1. tetragonal KAg2SbSe4 (I-42m, tetragonal), biaxially strained by +0.5% in the (100) plane: PBEsol (remark: without LO-TO splitting) highest Γ-point phonon frequency 239 cm-1
2. tetragonal Cs2SeI4 (I4/mmm, tetragonal), biaxially strained by +2.4% in the (001) plane: CHGNet 0.3.0+D3(BJ) (machine-learned potential) (remark: without LO-TO splitting) highest Γ-point phonon frequency 121 cm-1